When CuBTeSe [Cc, no. 9] is calculated with PBE0, the calculated lowest direct bandgap is 2.603 eV.

When TiWSi4 [F222] is calculated with DFT (PBEsol), the frequency of the lowest Γ-point optical mode (negative values denote imaginary frequencies) is 183.1 cm-1, the electron-phonon coupling constant λ is 0.275 and the electronic mean free path at T = 300 K is 9.336 nm.

When Tl2MgCaCl6 [R-3, no. 148] is calculated with N12, the average ε_∞ is 3.383, the static refractive index n(0) averaged over directions is 1.839 and the birefringence n_∥ − n_⊥ relative to the optic axis is -0.031.

We ran HSE06 hybrid DFT on Mg2HgS2Se [R3m, no. 160] and found that its lattice constant a is 4.140 Å, its lattice constant c is 30.18 Å, its density is 4.362 g cm⁻³ and its mean nearest-neighbour distance is 2.506 Å.

When FeCo2 [C2/c, no. 15] (under uniaxial strain of +1.2% in the [010] direction) is calculated with DFT (PBEsol), the lattice constant a is 7.283 Å, the cell length b is 4.360 Å, the lattice constant c is 4.750 Å, the density is 8.964 g cm⁻³, the mean nearest-neighbour distance is 2.424 Å and the shortest Co nearest-neighbour distance is 2.424 Å.

We ran HSE06 hybrid DFT on Zn3Hg2MgS6 [P3m1, no. 156] (at p = 0.5 GPa) and found that its frequency of the lowest Γ-point optical mode (negative values denote imaginary frequencies) is 22.82 cm-1.

When AlW2V3 [P4/mmm, no. 123] is calculated with BEEF-vdW, the volume per atom is 14.6 Å^3/atom.

When Mg2Sc [Fd-3m] is calculated with DFT (PBEsol) (remark: without LO-TO splitting), the highest-frequency Γ mode without LO–TO splitting is 395 cm-1.

We ran r²SCAN+rVV10 on PbIn2Cl2Br2 [C2/m, no. 12] and found that its volume per atom is 32.8 Å^3/atom.

We ran PET-OMAD-S (machine-learned potential) on Pb2MgS2Se [I4/mmm, no. 139] (at p = 8 GPa) and found that its volume per atom is 21.4 Å^3/atom.

We ran PET-OMat-S (machine-learned potential) on In5Al3P4Sb4 [R3m] and found that its VRH shear modulus G is 24.50 GPa, its E_Hill is 63.09 GPa, its elastic tensor component C11 is 84.36 GPa, its elastic tensor component C12 is 31.51 GPa, its elastic tensor component C13 is 28.90 GPa and its elastic tensor component C33 is 99.13 GPa.

When In2AgNaS2Te2 [C2, no. 5] is calculated with r²SCAN+D3(BJ)-ATM, the effective mass of electrons is 0.17 m_0.